First-principles data

PBEsol ΔSCF run on tetragonal LuYO₂I₂ (P4mm) finished: Stokes shift ΔS for Ce³⁺ ions = 0.15 eV